Calculated properties

* La₅Y₃S₈ (space group R3̄m, No. 166): DFT (r2SCAN) plasma frequency 5.14 eV, rms Fermi velocity 6.64 ×10⁵ m/s, resistivity times mean free path 13.4 ×10⁻¹⁶ Ω m², lowest plasma frequency 5.10 eV, highest plasma frequency 5.20 eV, resistivity times mean free path along best axis 12.8 ×10⁻¹⁶ Ω m²
* YAg₄ (space group I4/m, No. 87): DFT (r2SCAN) interband ε2 (3 eV) 8.7, interband ε2 (5 eV) 6.0
* YTiCo (space group P4/nmm, No. 129): DFT (r2SCAN) unscreened plasma energy of free electrons 3.52 eV, least unscreened plasma energy over polarisations 3.26 eV, lowest plasmon 14.15 eV, plasmonic quality −ε1/ε2 at 633 nm 0.01, sunlight absorbed by an opaque piece 46 %, daylight through a 10 nm film 29 %
* FePtInO₆ (space group P4₂nm, No. 102): r2SCAN+U electrons per atom (filled shells, In 5p) 0.6, band centre from the valence band top (filled shells, In 5p) -3.77 eV, electrons per atom (filled shells, O 2p) 4.9, band centre from the valence band top (filled shells, O 2p) -2.78 eV